DFT results

Formula	Case	Method	Remark	Energy barrier for the molecule to penetrate the adlayer, relative to the gas phase [eV]
Al(N(CH3)2)3 adsorbed on Al-terminated θ-CuAl2(001) precovered with 8.2 Cl per nm²	1.83 nm² cell	RPBE//rev-vdW-DF2	a rough estimate, and no saddle; the path's top lies elsewhere	4.09
Si2H6 adsorbed on a Ru(0001) slab already carrying 3.1 Me-amd per nm²	1.59 nm² cell, Me-amd: N,N'-dimethylacetamidinate	rev-vdW-DF2	a rough estimate, and no saddle	0.32
SiH4 on Mo3Si(110) with Si termination and an Br precoverage of 7.4 per nm²	surface cell area 1.35 nm²	optB88-vdW//rev-vdW-DF2	a rough estimate, and no saddle	0.69
adsorbed WBr5 on tetragonal WSi2(112) (Si termination, 6.4 Cl/nm² preadsorbed)	surface cell area 1.24 nm²	RPBE//rev-vdW-DF2	the layer has a lower arrangement that the search missed; may include a further rebuilding of the surface; a rough estimate, and no saddle	2.70